First-principles data

R-3c Cr2O3(10-11) on Fm-3m YN(100) by r2SCAN+rVV10 → work of interfacial separation 1.88 J m-2, minimum atom–atom distance between film and substrate 2.00 angstrom, interfacial dipole 2.09 eV
intermetallic ScFeAl [#38] by the RPA on formation and cohesion (on r2SCAN's orbitals) → random-phase-approximation (RPA) formation energy -0.38 eV per atom, RPA cohesive energy 4.17 eV per atom
2D heterostructure WS2/W0.5Mo0.5Se2 by r2SCAN+rVV10 with HSE06 band edges → ΔEc (WS2 relative to W0.5Mo0.5Se2) -0.115 eV
A15 Nb3Te(100)/orthorhombic Sr2Sn(100) contact by r2SCAN+rVV10 with HSE06 band edges (remark: this method failed a lab check: a barrier's change between two metals on one substrate) → electron Schottky barrier 0.357 eV, hole Schottky barrier 0.171 eV
tetragonal CuGaSe2(101) deposited on cubic PbS(110) by r2SCAN+rVV10 → work of interfacial separation 0.686 J m-2, minimum atom–atom distance between film and substrate 2.28 angstrom, interfacial dipole 1.10 eV
I41/amd Sn(110) on R-3m BaTiF6(11-20) by r2SCAN+rVV10 → minimum atom–atom distance between film and substrate 2.90 angstrom, interfacial dipole -0.130 eV
fcc Pt(111) deposited on hexagonal NbSe2(0001) by r2SCAN+rVV10 → work of interfacial separation 1.52 J m-2, minimum atom–atom distance between film and substrate 2.39 angstrom, contact potential difference Φ(Pt) − Φ(NbSe2) 0.0919 eV
rhombohedral RbSmO2(0001) deposited on trigonal MgCl2(0001) by r2SCAN+rVV10 → work of interfacial separation 0.145 J m-2, minimum atom–atom distance between film and substrate 3.57 angstrom, interfacial dipole -0.222 eV
P6222 NbGe2(10-11) on Fm-3m Rh(111), fit 2 by r2SCAN+rVV10 → work of interfacial separation 3.91 J m-2, minimum atom–atom distance between film and substrate 2.31 angstrom, contact potential difference Φ(NbGe2) − Φ(Rh) -0.709 eV
cubic MgPd(100)/tetragonal Sr3Ti2O7(001) contact by r2SCAN+rVV10 with HSE06 band edges (remark: this method failed a lab check: a barrier's change between two metals on one substrate) → electron Schottky barrier 1.00 eV, hole Schottky barrier 2.45 eV
P3112 V6C5(10-12) on Cmcm CrB(021) by r2SCAN+rVV10 → work of interfacial separation 5.52 J m-2, minimum atom–atom distance between film and substrate 1.65 angstrom, contact potential difference Φ(V6C5) − Φ(CrB) 0.215 eV
tetragonal TeO2(101) deposited on trigonal CaSb2O6(11-20) by r2SCAN+rVV10 → work of interfacial separation 1.29 J m-2, minimum atom–atom distance between film and substrate 1.98 angstrom, interfacial dipole -0.590 eV
Pm-3m HoRh(110) on Fm-3m PbSe(100) by r2SCAN+rVV10 (remark: this method failed a lab check: work of separation) → work of interfacial separation 1.60 J m-2
tetragonal Zn3P2(100)/cubic ZrOS(110) by r2SCAN+rVV10 with HSE06 band edges → ΔEv (Zn3P2 relative to ZrOS) 2.22 eV, ΔEc (Zn3P2 relative to ZrOS) -0.0903 eV
I41/amd ScVO4(101) on Ibam SiS2(010) by r2SCAN+rVV10 with HSE06 band edges → ΔEv (ScVO4 relative to SiS2) -0.358 eV, ΔEc (ScVO4 relative to SiS2) -0.0950 eV
Ge/Al0.5625Ga0.4375As on Al0.5625Ga0.4375As(110) by HSE06 with spin–orbit coupling → ΔEv (Ge relative to Al0.5625Ga0.4375As) 0.961 eV, calculated bandgap of Ge 0.689 eV, calculated bandgap of Al0.5625Ga0.4375As 1.96 eV